Calculations on K₄LiCuAsSb [Cm] with hybrid DFT (HSE06) yield an average volume per atom of 31.8 A^3/atom. With hybrid DFT (HSE06), we obtain for a neutral Te vacancy (site 1 of 3) in Ge6SSe2Te3 [P1] (24-atom cell) (remark: doubtful: the k-points may have missed a band edge, or a crossing of bands) a calculated largest spacing between adjacent energy levels near the Fermi level of 0.284 eV and a calculated ε(lowest unoccupied) − ε(highest occupied) of 0.284 eV. With DFT (PBEsol), we obtain for a neutral Ga-on-Cu antisite defect (site 1 of 4) in Cu₄GaTe₅ [Cm] (cell size N_atoms = 30) an electronic DOS in a window of about ±0.4 eV centered on the Fermi energy of 0.453 states/eV per atom. Calculations on the (110) surface of Rh₅Cu [C2/m] (10.2 Å thick layer) with hybrid DFT (HSE06) yield a work function of 4.44 eV. Calculations on the (101̄0) surface of 2H delafossite AgAlO₂ (10.0 Å thick layer) with DFT (r2SCAN) yield a surface formation energy of 1.04 J/m2. Calculations on Sb₄As₂Se₂S [C2/m] with DFT (PBEsol) yield an E_form of -0.09 eV atom⁻¹. With DFT (PBEsol), we obtain for a Mn-on-Co substitution (next to 12 Co) in Cr23C6-type Co₂₃B₆ (site fraction 1/23) a unit-cell parameter a of 10.29 angstrom, an average bond length at the dopant site (12 nearest neighbors) of 2.474 angstrom and a ΔV/V (per-atom volumes) of 0.422 %. With r2SCAN+SOC, we obtain for the (010) surface of NbMo₄ [Fmmm] (4.5 Å thick layer) an electronic DOS in a window of about ±0.2 eV centered on the Fermi energy of 0.862 states/eV per atom. With PET-OMAD-S (machine-learned potential), we obtain for a neutral Mg vacancy (site 2 of 2) in Mg₃Hf₂TaN₆ [C2/m] (supercell size: 36 atoms, reference: pure elements) an E_form of 2.13 eV. Calculations on the (010) surface of Ag₅BiTe₆ [C2/m] (6.2 Å thick layer) with DFT (r2SCAN) yield a surface formation energy of 0.47 J/m2. Calculations on Hf₃TiV₂Si₄Ge₂ [Pmm2] with PET-OMat-S (machine-learned potential) yield an average volume per atom of 16.1 A^3/atom. Calculations on Fe₂PtPdSi₂ [P4mm] with vdW-DF2 yield an electronic DOS in a window of about ±0.4 eV centered on the Fermi energy of 0.624 states/eV per atom, a near-E_F spin polarization of -66.93 % and a largest local magnetic moment (spin contribution) of 1.891 μB. With r2SCAN+rVV10, we obtain for HfZr₃Se₁₂ [Cm] an orientationally averaged effective hole mass (harmonic average) of 0.554 m0 and a ΔE_mix vs. P21/m HfSe₃ and P21/m ZrSe₃ of 0.051 meV per atom. Calculations on an ultrathin sheet of CaSb₂F₁₂ [P1̄] (1 layer thick) with MS1 yield an E_vac − E_VBM of 11.14 eV. Calculations on an ultrathin sheet of TaCo₂Te₃ [P2₁/m] (2L) with SOGGA yield a net magnetic moment μ of 0.35 μB/atom. With hybrid DFT (HSE06), we obtain for the (110) surface of HfTiSi₄ [Pmma] (7.6 Å thick layer) a calculated bandgap energy of 0.00 eV. With DFT-LDA, we obtain for the (112̄0) surface of LaYBi₂ [R3̄m] (4.5 Å thick layer) an electron affinity (EA) of 3.73 eV. Calculations on SrI2 [R-3m] with HSE06+D3 yield a calculated bandgap energy of 4.81 eV. Calculations on AlB3P2As2 [P3m1] with MACE-MPA-0 (machine-learned potential) (remark: doubtful: it relaxed to a cell whose proportions differ from the given one's by over 8%) yield an average volume per atom of 14.5 A^3/atom. Calculations on a Sc-on-Ta substitution in TiTaMo₂ [P4/mmm] (site fraction 1/8) with hybrid DFT (HSE06) yield a substitution energy E_sub of 1.76 eV. With SG4, we obtain for the (100) surface of MgCu₅ [C2/m] (3.9 Å thick layer) (remark: doubtful: it includes the strain energy of another functional's geometry) a surface formation energy of 1.88 J/m2. With SOGGA, we obtain for the (010) surface of WNiAl [Cmmm] (14.7 Å thick layer) (remark: doubtful: it includes the strain energy of another functional's geometry) a surface formation energy of 3.52 J/m2. With hybrid DFT (HSE06), we obtain for the (100) surface of Ga₅NAs₄ [Imm2] (3.8 Å thick layer) a calculated lowest direct bandgap of 2.709 eV. Calculations on a neutral W-on-Ta antisite in TaW5Mo2 [Pbam] (32-atom cell) with r2SCAN+SOC yield an electronic DOS in a window of about ±0.4 eV centered on the Fermi energy of 0.407 states/eV per atom.